DFT results

| formula | space group | case | functional | substitutional energy [eV] |
|---|---|---|---|---|
| Hf5TiN6 | P-6m2 | Sn substituting for Ti, 1 in 4 | DFT-PBEsol | 6.44 |